DFT results

rubidium lithium oxide (RbLiO2) (No. 67) was studied in r2SCAN, where its atomic volume equals 13.7 Å3/atom. Within r2SCAN+rVV10, lead titanium oxide (PbTiO4) (No. 7) is found to have an atomic volume of 11.7 Å3/atom. NaHg4SbTe3 (No. 215) was studied in r2SCAN, where its atomic volume equals 33.2 Å3/atom. Within r2SCAN+rVV10, In4As2S3 (No. 1) is found to have an atomic volume of 27.7 Å3/atom. zirconium tin tantalum oxide (Zr2Sn4Ta2O13) (No. 1) was studied in r2SCAN, where its atomic volume equals 14.8 Å3/atom. CaAg2HfO4 (C2/c) was studied in r2SCAN, where its atomic volume equals 15.3 Å3/atom. barium technetium oxide (Ba2Tc3O8) (No. 65) was studied in HSE06, where its atomic volume equals 12.5 Å3/atom. Te2S4 (No. 36) was studied in rev-vdW-DF2, where its atomic volume equals 26.1 Å3/atom.